DFT results

crystal, system, functional, remark, zinc-67 quadrupolar coupling C_Q [MHz]
low-density amorphous InGaZnO4 (4.75 g/cm³), "Zn atom (bonded to 3 O at 1.86 to 1.97 Å), defect-free, quenched sample 1", r2SCAN with semicore states, such values missed their lab check; a learned potential made the glass, 52.1